Simulation summary

| compound | space group | system | method | remark | result |
|---|---|---|---|---|---|
| diamond cubic Si | Fd-3m | As on Si's site next to Se on Si's site, charge 0, spin 1/2, about C3v symmetry, nucleus: Si with 4 Si at 2.35 to 2.36 Å, 3.86 Å from the atom with the most spin, mean of 3 alike | HSE06 | probably depends on the cell's size | Voronoi spin population of the atom 0.010 electrons; atomic s spin population ρ_s (PAW sphere) 0.002 electrons; spin-up minus spin-down p occupation in the atom's PAW sphere 0.001 electrons |
| pristine (010) facet of Pnma NiSi (smallest lattice constant b) | - | Hf atom (bonded to 4 N) of intact adsorbed Hf(NEtMe)4, at a coverage of 0.44/nm² | PBEsol ΔSCF on r²SCAN+rVV10 geometries | its lab check passed, but had no case like this; the thin slab distorts; the surface is metastable, as it has a lower form; its calibration, in a metal, may not carry over; less sure for a transition metal in a compound | Hf 4f7/2 core-level binding energy relative to E_F (calibrated against one experimental peak) 16.11 eV |
| CH3 at Ni-terminated Ni2Si(100) (δ phase, b < a < c axis convention) precovered by 2.9 PF3 per nm² | - | 1.05 nm² of surface per periodic cell | rev-vdW-DF2 | this method missed its lab check on clean surfaces | adsorption energy E_ads (negative = bound) -2.29 eV; shift in adsorption energy vs. the clean surface (positive if weaker) -0.11 eV |
| cubic ordered ZnSe0.25S0.75 | P-43m, no. 215 | Pt-on-Zn substitution (Pt_Zn), chemically ordered alloy | r2SCAN | the spin is unsure | number of unpaired spins in charge state 0 2; number of unpaired spins in charge state -1 1; number of unpaired spins in charge state -2 0.0; μ_Pt in the PAW sphere at defect charge state q = 0 0.95 μ_B; μ_Pt in the PAW sphere at defect charge state q = -1 0.50 μ_B |
| HfB2 | P6/mmm | interstitial Fe | RPBE on r²SCAN geometries | not checked against measurements; may not be converged with the cell's size; a moment differs between the k-meshes; it pushes an atom of B off its site | Fe defect formation energy (reference: elemental bulk Fe) 7.26 eV |
| bixbyite diindium trioxide | Ia-3, no. 206 | Tc-on-In substitution (Tc_In), charge +2, spin 1, on the In site with 6 O at a mean 2.19 Å, about C2 symmetry, nucleus: In with 6 O at 2.15 to 2.34 Å, 3.4 Å from the atom with the most spin, mean of 2 alike | r²SCAN on HSE06 geometries | - | ¹¹⁵In nuclear quadrupole coupling constant 187 MHz; Voronoi spin population of the atom 0.008 electrons |
| reaction Al(CH3)3* → Al(CH3)2* + CH3* on Al-terminated Al3Ti(110) precovered with 3.6 CH3CH(CH3)O per nm² | - | 1.4 nm² of surface per periodic cell | harmonic transition-state theory on r²SCAN+rVV10//rev-vdW-DF2 | the same calculation in rev-vdW-DF2 missed its lab check on clean surfaces' barriers; the layer rearranges into a higher form than its reference, and a lower one may exist; an adsorbed state may be short-lived; the saddle has no imaginary mode on a rigid slab | log10(k_rev/s⁻¹) at 300 °C, per site at unit coverages 2.6 |
| gallium mononitride | - | Mg-on-Ga substitution adjacent to a Li-on-Ga substitution (Mg_Ga–Li_Ga), charge -1, spin 1, about Cs symmetry, nucleus: N with 2 Ga at 1.92 Å, 1 Mg at 2.04 Å and 1 Li at 2.19 Å, with the most spin | HSE06 | - | ¹⁴N isotropic hyperfine coupling constant 12.0 MHz; ¹⁴N anisotropic hyperfine constant b (A∥ = a + 2b) 18.1 MHz; ¹⁴N quadrupole coupling constant e²qQ/h 5.12 MHz; nuclear quadrupole coupling asymmetry η 0.44; Voronoi spin population of the atom 0.802 electrons; atomic s spin population ρ_s (PAW sphere) 0.019 electrons |
| gaseous GeMe3(CF3) | - | name: trimethyl(trifluoromethyl)germane | binary-encounter-Bethe (BEB) theory on G0W0 levels//ωB97X-D3(BJ) | this method missed its lab check | maximum of the total ionization cross section σ_ion(E) for electron collisions 17.2 Å² |
| a-InGaZnO4 obtained at a quenching rate of 3 K ps⁻¹ | - | O atom (bonded to 2 In and 1 Ga; 2.87 Å from the defect) at interstitial H (charge +1; as a hydroxyl; nearest metals Ga at 2.5 Å, In at 2.7 Å, Ga at 2.9 Å, In at 3.1 Å and Zn at 3.1 Å) | r2SCAN | not checked against measurements; a learned potential made the glass; without the cell's charged background, about 0.2 eV higher per unit of positive charge; with the core hole its sign may differ | initial-state O 1s binding energy relative to the average for oxygen in the defect-free film 0.24 eV; initial-state contribution to the O 1s binding energy shift, referenced to the same atom with no defect present 0.17 eV |
| the reaction Ir(C2H4)2(acac)* + H* → Ir(C2H4)2* + Hacac* on Ir(100) | - | Hacac: acetylacetone (enol), acac: acetylacetonate | harmonic transition-state theory on r²SCAN+rVV10//rev-vdW-DF2 | the same calculation in rev-vdW-DF2 missed its lab check on barriers; a bond is so stretched that an adsorbate may be little more than its pieces; the saddle is only one stage's, and another may be higher; DFT didn't follow the whole path; an earlier saddle may be higher | log10(k_rev/s⁻¹) at 300 °C, per site at unit coverages -4.8 |
| tetragonal zirconium(IV) silicate | I41/amd, no. 141 | La-on-Zr substitution (La_Zr), charge +1, spin 1, about C1 symmetry, nucleus: O with 1 Si at 1.68 Å, 1 Zr at 2.23 Å and 1 La at 2.60 Å, 5.15 Å from the atom with the most spin | DD-PBE0 on HSE06 geometries | the defect's images may have set the spin's place | ¹⁷O A_iso -29.5 MHz; electron–nuclear dipolar coupling constant T for ¹⁷O (A∥ = A_iso + 2T) -42.6 MHz; eQV_zz/h at the ¹⁷O nucleus -8.96 MHz; Voronoi spin population of the atom 0.536 electrons |
| a single Pt adatom on Hf(0001) | - | - | PBEsol | - | minimum adatom–Hf distance in the ground-state adsorption geometry 2.57 Å; height above the topmost atom of the clean surface at the most stable adsorption site 1.84 Å; abs(μ_spin) on the adatom (Hirshfeld, lowest site) 0.00 μ_B; hcp-hollow energy minus fcc-hollow energy 0.328 eV |
| (CH3)2NNH2* → CH3N(CH2)NH2* + H* on EtCp-precovered Rh(111) (1.9 EtCp/nm²) | - | 1.57 nm² of surface per periodic cell | r²SCAN+rVV10//rev-vdW-DF2 | the same calculation in rev-vdW-DF2 missed its lab check on clean surfaces' barriers; the slab's lower magnetic state isn't used; the clean surface's cell may differ in width | change in transition-state energy from the clean surface, with both energies relative to the gas 0.68 eV |
| nitrogen incorporated in place of oxygen in an amorphous Ga-Zn-O network (Ga-to-Zn ratio of 2 to 1) | - | site: O, original bonds: O–Ga 1.82 Å, O–Ga 1.95 Å, O–Zn 1.98 Å | DD-PBE0 | a learned potential made the glass; not checked against measurements, and a related check on crystals missed; a single hole may be bound too weakly; one site in one model | charge-state transition level (+1/0) under the CBM 1.60 eV; charge-state transition level (0/-1) under the CBM 1.32 eV; charge-state transition level (+1/0) referenced to the VBM 2.91 eV; charge-state transition level (0/-1) referenced to the VBM 3.18 eV |
| the gas-phase oxidative addition Pt(CH3)2(cod) + HBr → PtH(CH3)2(cod)Br | - | cod: 1,5-cyclooctadiene | ωB97M-V//ωB97X-D3(BJ) | this method missed its lab check on activation energies | singlet TS enthalpy relative to isolated reactants (T = 298 K) 72.6 kJ/mol |